Computed values

Within vdW-DF2, Hf(OEt)4 adsorbed on bare Ru(0001) (coverage 0.63 per nm², intact) is found to have a shortest bond from adsorbate Hf to surface Ru of 2.72 Å.